Computed values

Q: What does r2SCAN+rVV10 give for TiN(001) on ZnO(11−20) (wurtzite structure) (remark: this method failed a lab check: a work of adhesion's change between two substrates)?
A: The work of separation is 1.31 J/m², the work of adhesion (at most twice the metal's surface energy) is 1.31 J/m² and the contact angle is 106 degrees.

Task: estimate the r2SCAN+rVV10 with HSE06 band edges result for SiO2(01-11) [P3_221] contacted by CuAl2(110) [I4/mcm] (remark: this method failed a lab check: a barrier's change between two metals on one substrate).
Answer: electron barrier 3.02 eV and hole barrier 4.85 eV

Task: estimate the DFT (r2SCAN) result for HfN on AlGaN2(0001).
Answer: interface energy 0.13 J/m²

Q: What does r2SCAN with hybrid band edges give for the Nb0.8Zr0.2O2.4/GaN interface (remark: a learned potential made the glass)?
A: The hole barrier is 1.085 eV.

Q: What does r2SCAN+rVV10 give for P4132 Mo3Al2C(110) on Fd-3m Gd2Ti2O7(110) (remark: this method failed a lab check: work of separation)?
A: The work of separation is 1.58 J/m².

Task: estimate the r2SCAN+rVV10 result for W(110) [Pm-3n]/SrSb2O6(10-11) [P-31m].
Answer: shortest distance across 1.77 Å and interface dipole -0.94 eV

Task: estimate the DFT (r2SCAN) result for CdS(000-1) with an IrSi overlayer.
Answer: interface energy 1.57 J/m²

Task: estimate the DFT (r2SCAN) result for the largely disordered SrW–HfO2 interface, with 4.5 interfacial O atoms per nm² (remark: a learned potential made the glass).
Answer: work function of the parted electrode 2.747 eV

Q: What does r2SCAN with HSE06 band edges give for 3C-SiC(110) with a Ru overlayer (remark: this method failed its lab check)?
A: The electron barrier is 0.29 eV and the hole barrier is 1.93 eV.

Q: What does hybrid DFT (HSE06) give for a film of CuInS2(101) [I-42d] on ZnGeP2(101) [I-42d], fit 2 (remark: this method missed its lab check)?
A: The valence offset (film less substrate) is -0.29 eV and the conduction offset (film less substrate) is -0.97 eV.

Task: estimate the r2SCAN+rVV10 with HSE06 band edges result for a film of La2Hf2O7(110) [Fd-3m] on Ca3WO6(010) [P2_1/c].
Answer: valence offset (film less substrate) 0.33 eV and conduction offset (film less substrate) 1.61 eV

Task: estimate the r2SCAN+rVV10 result for I4/mmm Y2BiO2(001) on F-43m CdTe(110).
Answer: shortest distance across 3.14 Å and interface dipole -0.88 eV

Q: What does a dielectric-dependent hybrid+SOC give for a BiInO3/PbHfO3 heterostructure, pseudomorphic on PbHfO3(001)?
A: The hole barrier from the first layer into the second is 0.011 eV, the computed first layer's gap is 3.409 eV and the computed second layer's gap is 3.484 eV.

Task: estimate the r2SCAN+rVV10 result for TbTe(100) [Fm-3m]/Rh(100) [Fm-3m].
Answer: work of separation 2.92 J/m², shortest distance across 2.58 Å and contact potential -1.66 eV

Task: estimate the r2SCAN+rVV10 result for Mo(110) deposited on LiTaO3(10−10).
Answer: spacing 1.55 Å

Q: What does r2SCAN+rVV10 with HSE06 band edges give for Mo(110) deposited on Zr-ended CaZrO3(010)?
A: The electron barrier is 1.71 eV.

Q: What does DFT (r2SCAN) give for Y in place of Ni at the interface of NiSi(100) on Si(111) (1.3×10¹⁴ per cm²) (remark: another sort of site lies lower; the contact is strongly strained; a lone dopant may differ; an idealized interface; this method failed its lab check)?
A: The segregation energy (from the interior of NiSi) is -1.96 eV.

Q: What does r2SCAN+rVV10 give for Mo(110) deposited on CeO2(111)?
A: The spacing is 1.42 Å.

Task: estimate the DFT (r2SCAN) result for the crystalline Ni3W–ZrO2 interface, with 4.5 interfacial O atoms per nm² (remark: a learned potential made the glass; this method failed its lab check).
Answer: effective work function 4.630 eV

Q: What does r2SCAN+rVV10 give for Au(111) [Fm-3m]/BaB2Se6(001) [Cmce] (remark: this method failed a lab check: work of separation)?
A: The work of separation is 0.57 J/m².

Task: estimate the DFT (r2SCAN) result for Ca5Au2 on InAs(001).
Answer: interface energy -1.85 J/m²

Q: What does r2SCAN+rVV10 give for Ta(100) [Im-3m]/WN(10-10) [P-6m2]?
A: The work of separation is 4.17 J/m², the shortest distance across is 2.06 Å and the contact potential is -0.89 eV.

Q: What does r2SCAN+rVV10 give for Fd-3m NdMg2(100) on Pbam PbZrO3(001) (remark: this method failed a lab check: work of separation)?
A: The work of separation is 2.07 J/m².

Q: What does r2SCAN+rVV10 give for TaC(100) [Fm-3m]/Al4SiC4(10-10) [P6_3mc]?
A: The shortest distance across is 1.53 Å and the interface dipole is -0.12 eV.